| Compound | Space group | Method | Result |
|---|---|---|---|
| Sr2GaSn | Amm2, no. 38 | DFT-r2SCAN | interband ε2 (3 eV) 12; interband ε2 (5 eV) 5.6 |
| Ca2Ir2Ga3Sn | Cm | DFT-r2SCAN | interband ε2 (0.5 eV) 43; interband ε2 (0.75 eV) 25; interband ε2 (1 eV) 24; interband ε2 (1.25 eV) 22; interband ε2 (1.5 eV) 23; interband ε2 (2 eV) 13 |
| NbMnCoRu | F-43m | DFT-r2SCAN | interband ε2 (3 eV) 31; interband ε2 (5 eV) 12 |
| HfZrCoRh | F-43m | DFT-r2SCAN | interband ε2 (3 eV) 14; interband ε2 (5 eV) 14 |
| Ca2RhGa12 | P4/mmm, no. 123 | DFT-r2SCAN | interband ε2 (3 eV) 17; interband ε2 (5 eV) 6.2 |
| La2CoP | Amm2, no. 38 | DFT-r2SCAN | interband ε2 (0.5 eV) 37; interband ε2 (0.75 eV) 23; interband ε2 (1 eV) 32; interband ε2 (1.25 eV) 30; interband ε2 (1.5 eV) 22; interband ε2 (2 eV) 14 |
| Pd2RhTe2 | Ibam, no. 72 | DFT-r2SCAN | interband ε2 (3 eV) 12; interband ε2 (5 eV) 6.4 |
| Ti3Sn | Pmmn, no. 59 | DFT-r2SCAN | interband ε2 (0.5 eV) 64; interband ε2 (0.75 eV) 45; interband ε2 (1 eV) 35; interband ε2 (1.25 eV) 29; interband ε2 (1.5 eV) 29; interband ε2 (2 eV) 21 |
| ZrCu4 | I4/m | DFT-r2SCAN | interband ε2 (0.5 eV) 35; interband ε2 (0.75 eV) 40; interband ε2 (1 eV) 41; interband ε2 (1.25 eV) 32; interband ε2 (1.5 eV) 23; interband ε2 (2 eV) 21 |
| HfTi5Mn4 | P4/mmm, no. 123 | DFT-r2SCAN | interband ε2 (3 eV) 20; interband ε2 (5 eV) 9.7 |
| Sc4AgInAl2 | R-3m | DFT-r2SCAN | interband ε2 (0.5 eV) 19; interband ε2 (0.75 eV) 14; interband ε2 (1 eV) 24; interband ε2 (1.25 eV) 28; interband ε2 (1.5 eV) 28; interband ε2 (2 eV) 20 |
| MgPdPtZn | I-4m2 | DFT-r2SCAN | interband ε2 (0.5 eV) 18; interband ε2 (0.75 eV) 33; interband ε2 (1 eV) 27; interband ε2 (1.25 eV) 20; interband ε2 (1.5 eV) 16; interband ε2 (2 eV) 13 |